First-principles data

- Fe7Ni9 [I4/mmm]: SevenNet-0 (machine-learned potential) (remark: not the ground state; doubtful: it relaxed to a cell whose proportions differ from the given one's by over 8%) minimum optical phonon frequency ω_min at the Γ point (imaginary modes negative) 106.2 cm⁻¹
- tetragonal Pb2CdSnS4 [P4mm], +1.5% biaxial strain in the (001) plane: WC strain energy Es 5.142 meV atom⁻¹, ⟨σ∥⟩ (tension positive) 2.214 GPa
- tetragonal Ag2PbSiO4 [I-4]: HSE06 lattice constant a 6.163 Å, c lattice constant 6.146 Å, theoretical density 7.326 g/cc, mean nearest-neighbour distance 1.940 Å, shortest Pb–neighbor distance in the first coordination shell 2.450 Å, distance from lead to the furthest atom in its first coordination sphere 2.450 Å
- MgZnHfO4 [Cm]: r2SCAN0 theoretical Eg 5.94 eV